{"compound": "AlLa4O12Sc3", "space_group": "P-1", "method": "a fit to the RPA's screening (on r2SCAN's bands)", "inverse range of the screening [Å⁻¹]": 1.45}